Computed values

Compound	Symmetry	Functional	Isochoric specific heat at 298 K [J/(g K)]
MoBr3	P63/mcm	r2SCAN+U+rVV10	0.284
FePO4	Pna21	r2SCAN+U	0.646
Ag3SbS4	Pmn21	r2SCAN	0.325
Ba5Nb3O3F20	P63/m	r2SCAN	0.471
BaSrCu2S2F2	P4mm	r2SCAN	0.411
quaternary Heusler TiFeCoAl	-	r2SCAN	0.451
NiZrF6	R-3	r2SCAN+U	0.634
Cs3In2Cl9	R-3c	r2SCAN+rVV10	0.352
RbCu3Se2	P-3m1	r2SCAN+rVV10	0.329
rutile MnF2	P42/mnm	r2SCAN+U	0.708
Bi2OS2	Cmc21	r2SCAN	0.231
Ba2Nb2O7	Cmc21	r2SCAN	0.382